DFT results

rVV10 gives neutral S$_\text{Te}$ (site 4 of 4) in Hf$_{4}$SSe$_{3}$Te$_{4}$ in Pm, No. 6 (supercell size: 24 atoms) a DOS near E$_{F}$ (about ±0.4 eV) of 0.190 states/eV per atom.
DFT-r2SCAN gives Mo$_{5}$B$_{2}$P in I4/mcm, No. 140 a DOS near E$_{F}$ (about ±0.4 eV) of 0.621 states/eV per atom.
MGGAC gives neutral H$_\text{i}$ in intermetallic Sr$_{2}$PdGa$_{3}$ in P-6m2, No. 187 (supercell size: 24 atoms) a DOS near E$_{F}$ (about ±0.4 eV) of 0.486 states/eV per atom.
HSEsol predicts that Co$_\text{Ir}$ in rutile-type IrO$_{2}$ (25% Co doping) has a DOS near E$_{F}$ (about ±0.4 eV) of 0.309 states/eV per atom.
r²SCAN+rVV10 predicts that Ge$_\text{Si}$ (next to 6 Fe, 1 Ir and 6 Si) in iron iridium silicide Fe$_{3}$IrSi$_{4}$ in R3, No. 146 (1 of 16 replaced) has a DOS near E$_{F}$ (about ±0.4 eV) of 0.463 states/eV per atom, an electron spin polarization in an energy window around E$_{F}$ of -50.60 % and a net spin magnetization integrated over the cell of 12.4 μ_B.
BEEF-vdW gives neutral Va$_\text{W}$ in tantalum niobium tungsten sulfide Ta$_{2}$NbWS$_{8}$ in P3m1, No. 156 (supercell size: 48 atoms) (remark: doubtful: the cells may differ in a second way, such as a distortion that only some of them made, so their differences needn't come from the stated change) a DOS near E$_{F}$ (about ±0.4 eV) of 0.632 states/eV per atom.
DFT-HSE06 predicts that a freestanding sheet of tantalum tungsten selenide Ta$_{4}$WSe$_{10}$ has a DOS near E$_{F}$ (about ±0.4 eV) of 0.285 states/eV per atom.
HISS predicts that Pb$_\text{Ga}$ in intermetallic CaRh$_{3}$Ga$_{2}$ in P6/mmm, No. 191 (1 of 12 replaced) has a DOS near E$_{F}$ (about ±0.4 eV) of 0.336 states/eV per atom.
DFT-HSE06 gives a neutral La vacancy in LaPdIn in P31m (27-atom cell) a DOS near E$_{F}$ (about ±0.4 eV) of 0.577 states/eV per atom.
rev-vdW-DF2 gives W$_{8}$Ge$_{2}$GaSi$_{13}$ in Imm2, No. 44 (far configuration) a DOS near E$_{F}$ (about ±0.4 eV) of 0.205 states/eV per atom.
DFT-PBEsol gives Mn$_\text{Pt}$ (next to 8 Al, 2 Cu and 1 Pt) in intermetallic Pt$_{2}$NiCuAl$_{6}$ in Cm, No. 8 (1 of 6 replaced) a DOS near E$_{F}$ (about ±0.4 eV) of 0.306 states/eV per atom.
DFT-HSE06 predicts that neutral La$_\text{i}$ in intermetallic Ca$_{2}$LaAl$_{9}$ in C2/m, No. 12 (supercell size: 36 atoms) has a DOS near E$_{F}$ (about ±0.4 eV) of 0.355 states/eV per atom.